r2SCAN+rVV10 predicts that MnCd₈Hg₃Te₁₂(100) surface in P1 (remark: may be polar) has a γ_surf of 0.50 J m-2. r²SCAN gives HgBe26Se27 in F-43m a density ρ of 4.47 g/cc, an energy above the lowest-energy combination of other phases of 17 meV/atom and an atomization energy per atom of 4.00 eV/atom. HSE06 predicts that AgPt2Se4 in Fd-3m has a calculated VBM–CBM gap of 0.00 eV. r²SCAN predicts that NbFeAl in Cmcm has a formation energy from the elements of -0.30 eV/atom. r2SCANh gives Ga₂InN₃ in Cmc2₁ a formation energy from the elements of -0.47 eV/atom. r2SCAN+rVV10 predicts that Vac_Se× in Bi₄Cs₂Se₇ in P2₁/m has a change in net spin moment caused by a single vacancy of 0.00 μB. RPBE predicts that Bi₈Pd₃Ce₄(001) surface in P4̄m2 has a hydrogen adsorption energy calculated with the RPBE functional of 0.27 eV. HSE06 gives ordered In₀.₅Ga₁.₅O₃ in P1̄ a net spin moment of 0.00 μ_B/atom. HSE06 gives SnPb₄TeS₄ in R3m a calculated VBM–CBM gap of 0.63 eV. r²SCAN predicts that Rh₅Ti₄Ca in P4/mmm has a shear modulus G of 47 GPa and a Young's modulus (Y) of 128 GPa. r²SCAN predicts that orthorhombic barium disilicide has a net spin moment of 0.00 μ_B/atom. rev-vdW-DF2 gives YCCl in C2/m a mean atomic volume of 19.6 Å^3/atom. r2SCAN+U gives FeCaF₅(102̄) surface in P2₁/c a valence band maximum below the vacuum level of 8.31 eV. As measured, Ge (diamond, Fd-3m) has a work function of 4.8 eV. r²SCAN gives the (101) surface of beta-tin Ge in I41/amd an E_vac − EF of 4.76 eV. r²SCAN gives Cu₂SrSi₂(112) surface in I4/mmm an E_vac − EF of 3.86 eV. r²SCAN predicts that Vac_Cu× in AgCuBa₆ in P3̄1c has a change in net spin moment caused by a single vacancy of 1.38 μB. r²SCAN predicts that Ga₃YS₆ in R3̄ has a density ρ of 3.90 g/cc, an energy above the lowest-energy combination of other phases of 141 meV/atom and an atomization energy per atom of 4.11 eV/atom. r²SCAN predicts that WBi₁₄O₂₄ in P1 has a net spin moment of 0.00 μ_B/atom. r2SCAN+rVV10 predicts that WCd₂₄Hg₇Te₃₂ in P222 (remark: the magnetic order is undecided) has a net spin moment of 0.00 μ_B/atom. r2SCAN+rVV10 gives ordered Rb₀.₅Na₂.₅As in P3m1 a density ρ of 2.59 g/cc, an energy above the lowest-energy combination of other phases of 31 meV/atom and an atomization energy per atom of 2.07 eV/atom. r2SCAN+rVV10 predicts that Vac_O× in indium tellurate (In₂TeO₆) in P321 has a change in net spin moment caused by a single vacancy of 0.00 μB. r²SCAN gives CuSi in Immm a mean atomic volume of 13.8 Å^3/atom. r²SCAN gives AgMg₂Sc in Cmcm a density ρ of 3.95 g/cc, an energy above the lowest-energy combination of other phases of 9 meV/atom, an atomization energy per atom of 2.72 eV/atom and a density of states at the Fermi level of 0.67 per eV per atom. r²SCAN predicts that InSbO₃ in Pna2₁ has a formation energy from the elements of -1.53 eV/atom. r2SCAN+rVV10 gives RhMn₂Te₆ in C2/m an interlayer sliding barrier of 5.61 meV/Å^2 and a sliding barrier ΔE_slide (larger value if there are two inequivalent gaps) of 5.61 meV/Å^2. HSE06 predicts that SrSmAlO4 in I4mm (remark: 4f levels left out) has a calculated VBM–CBM gap of 4.93 eV. r²SCAN predicts that AlZn₂Sc₂(001) surface in Cmmm has an E_vac − EF of 2.80 eV. PBEsol predicts that CoNb₄Si(001) surface in P4/mcc (non-spin-polarized) has an E_vac − EF of 4.37 eV. r2SCAN+rVV10 gives Cs₃Te₂S in P31m a formation energy from the elements of -1.07 eV/atom. r2SCAN+rVV10 gives Bi₄Rh₇S₄ in C2/m a B0 of 129 GPa. In the lab, HfSi2 (orthorhombic, Cmcm) shows a density of 8.03 g/cm³ (theoretical (X-ray) density). r²SCAN gives C49 hafnium disilicide in Cmcm (non-spin-polarized) a density ρ of 8.02 g/cc, an atomization energy per atom of 5.82 eV/atom and a density of states at the Fermi level of 0.212 per eV per atom. G₀W₀@r2SCAN (with r2SCAN's spin-orbit coupling added) gives Na3ScBr6 in P-31c a calculated direct bandgap Eg,dir (G0W0 with SOC) of 6.38 eV and a calculated minimum direct gap minus fundamental gap from G0W0 with spin-orbit coupling of 0.06 eV.